First-principles data

LaScOs [#129] / HSE12 / volume 23.3 Å³/atom
VO$_{2}$F [#74] / GAM / volume 12.9 Å³/atom
Ti$_{3}$S$_{4}$Se$_{2}$ [#8] / rVV10 / volume 20.6 Å³/atom
SrRh$_{2}$B$_{2}$N [#139], at p = 5 GPa / DFT (PBEsol) / volume 12.0 Å³/atom
Ti$_{2}$TaAl$_{5}$ [#47] / DFT (LDA) / volume 15.3 Å³/atom
LaOsGe$_{3}$ [#107] / BEEF-vdW / volume 20.6 Å³/atom
Sn2SiGe3 [Imm2] / SevenNet-l3i5 (machine-learned potential) / volume 26.7 Å³/atom
In$_{2}$BiSbTe$_{4}$ [#10] / DFT (LDA) / volume 30.9 Å³/atom